Q: What does PBEsol give for YSc₂GaN₄ (#139) (constrained to the YSc₂InN₄ lattice)?
A: The shear modulus (Hill average) is 100.0 GPa, the Young's modulus (Hill average) is 245.3 GPa, the elastic constant C11 is 270.8 GPa, the elastic constant C12 is 84.34 GPa and the elastic constant C13 is 107.2 GPa.

Q: What does LDA give for PbVO2Se (P4/mmm) (on the lattice of PbZrO2Se)?
A: The calculated band gap is 0.00 eV.